DFT results

Crystal	Symmetry	Theory	Result
CuPN$_2$	I-42d, no. 122	r2SCAN+rVV10	formation energy -0.3 eV per atom
Cs3Cu2I5	Pnma	r2SCAN+rVV10	density 4.65 g/cm³; energy above competing phases -5 meV/atom; cohesive energy 2.93 eV/atom